Calculated properties

With r2SCAN meta-GGA, we obtain for an In atom (bonded to 6 O; 3.43 Å from the defect) at interstitial H (charge +1; as a hydroxyl; nearest metals Ga at 2.5 Å, In at 2.6 Å, Ga at 2.6 Å, In at 2.7 Å and In at 2.8 Å) in amorphous multicomponent oxide with In, Ga and Zn cations in a mole ratio of 3:2:1 (remark: such values missed their lab check, which had only other elements; a learned potential made the glass) a quadrupole coupling C_Q of ¹¹⁵In of 226 MHz and a field-gradient asymmetry η of 0.34.
Calculations on an In atom (bonded to 5 O at 2.06 to 2.24 Å) (the lower in coupling of 2 such) in amorphous indium zinc oxide with an atomic In:Zn ratio of 2:1 (melt-quench model no. 8, without defects) with HSE06 on r²SCAN geometries (remark: such values missed their lab check, which had only other elements; a learned potential made the glass) yield a quadrupole coupling C_Q of ¹¹⁵In of -172 MHz.
Calculations on an In atom (bonded to 6 O; 3.85 Å from the defect) at an O vacancy holding one H (charge +1; as H on metal; the missing O was bonded to 2 In and 2 Ga; nearest metals Ga at 2.0 Å, In at 2.0 Å, In at 2.2 Å, Ga at 2.5 Å and Ga at 3.7 Å) in amorphous indium gallium oxide with an atomic In:Ga ratio of 2:1 with r2SCAN meta-GGA (remark: such values missed their lab check, which had only other elements; a learned potential made the glass) yield a quadrupole coupling C_Q of ¹¹⁵In of -154 MHz and a field-gradient asymmetry η of 0.75.